Computed values

- amorphous Hf-Al-Ti-O (cation ratio Hf:Al:Ti = 39:36:25): r2SCAN+rVV10 (remark: a learned potential made the glass; this method failed its lab check; its conductivities tend to be low) Allen-Feldman thermal conductivity at 300 K 0.981 W/(m K), heat diffusivity at 300 K 0.376 mm²/s
- amorphous Ta-La-Si-Ti-O (cation ratio Ta:La:Si:Ti = 53:21:18:8): r2SCAN+rVV10 (remark: a learned potential made the glass; this method failed its lab check; its conductivities tend to be low) Allen-Feldman thermal conductivity at 300 K 0.633 W/(m K), heat diffusivity at 300 K 0.298 mm²/s
- amorphous Ga-Zn-O (cation ratio Ga:Zn = 50:50): r2SCAN+rVV10 (remark: a learned potential made the glass; this method failed its lab check; its conductivities tend to be low) Allen-Feldman thermal conductivity at 300 K 0.798 W/(m K), heat diffusivity at 300 K 0.304 mm²/s
- amorphous B0.652C0.185N0.163:H (8 at.% H, density 2.468 g/cm³): r2SCAN+rVV10 (remark: a learned potential made the glass; this method failed its lab check; its conductivities tend to be low) Allen-Feldman thermal conductivity at 300 K 1.71 W/(m K), heat diffusivity at 300 K 0.708 mm²/s
- amorphous C53B47 at 2.710 g/cm³: r2SCAN+rVV10 (remark: a learned potential made the glass; this method failed its lab check; its conductivities tend to be low) Allen-Feldman thermal conductivity at 300 K 1.95 W/(m K), heat diffusivity at 300 K 0.789 mm²/s
- amorphous germanium-antimony-tellurium-sulfur (5 at.% Ge, 27 at.% Sb, 56 at.% Te and 12 at.% S): r2SCAN+rVV10 (remark: a learned potential made the glass; this method failed its lab check; its conductivities tend to be low) Allen-Feldman thermal conductivity at 300 K 0.150 W/(m K), heat diffusivity at 300 K 0.127 mm²/s
- amorphous germanium-tellurium (17 at.% Ge and 83 at.% Te): r2SCAN+rVV10 (remark: a learned potential made the glass; this method failed its lab check; its conductivities tend to be low) Allen-Feldman thermal conductivity at 300 K 0.127 W/(m K), heat diffusivity at 300 K 0.113 mm²/s
- amorphous Si0.214B0.243N0.543:H (30 at.% H, density 1.950 g/cm³): r2SCAN+rVV10 (remark: a learned potential made the glass; this method failed its lab check; its conductivities tend to be low) Allen-Feldman thermal conductivity at 300 K 0.756 W/(m K), heat diffusivity at 300 K 0.419 mm²/s